DFT results

compound & space group & theory & remark & mixing enthalpy with respect to P6/mmm MgB$_2$ and P6/mmm CdB$_2$ [meV atom⁻¹] \\
\hline
hexagonal ordered Mg$_{0.75}$Cd$_{0.25}$B$_2$ & P6/mmm & WC & doubtful: it includes the strain energy of another functional's geometry & -1.521 \\
hexagonal ordered Mg$_{0.25}$Cd$_{0.75}$B$_2$ & P6/mmm & WC & doubtful: it includes the strain energy of another functional's geometry & 1.025 \\